First-principles data

With r²SCAN+rVV10, we obtain for C8H10O4 [P-1] a nearest neighbours (H–O) of 1.01 Å, a nearest neighbours (C–H) of 1.08 Å and a nearest neighbours (C–O) of 1.23 Å.
With r²SCAN+rVV10, we obtain for Ba3PdI2 [Immm] a nearest neighbours (Ba–Pd) of 3.07 Å and a nearest neighbours (Ba–I) of 3.55 Å.
Calculations on orthorhombic CrFe$_{2}$B$_{4}$ [Immm, No. 71] with DFT-r2SCAN yield a nearest neighbours (B–B) of 1.70 Å, a nearest neighbours (Fe–B) of 2.08 Å and a nearest neighbours (Cr–B) of 2.27 Å.
Calculations on monoclinic BaIrSn [P2$_{1}$/c, No. 14] with DFT-r2SCAN yield a nearest neighbours (Ir–Sn) of 2.56 Å and a nearest neighbours (Ba–Ir) of 3.08 Å.
Calculations on monoclinic AgBiCuF$_{6}$ [C2/c, No. 15] with r²SCAN+U yield a nearest neighbours (Cu–F) of 1.92 Å, a nearest neighbours (Bi–F) of 2.17 Å and a nearest neighbours (Ag–F) of 2.36 Å.
Calculations on cubic Nb$_{3}$Zn [Pm$\bar{3}$n, No. 223] with DFT-r2SCAN yield a nearest neighbours (Nb–Nb) of 2.57 Å and a nearest neighbours (Nb–Zn) of 2.88 Å.
With DFT-r2SCAN, we obtain for NiRh3Ga [Cmcm] a nearest neighbours (Rh–Ga) of 2.57 Å and a nearest neighbours (Ni–Rh) of 2.58 Å.
Calculations on cubic K$_{3}$Pb$_{4}$Cl$_{12}$ [Im$\bar{3}$, No. 204] with r²SCAN+rVV10 yield a nearest neighbours (Pb–Cl) of 2.80 Å and a nearest neighbours (K–Cl) of 3.13 Å.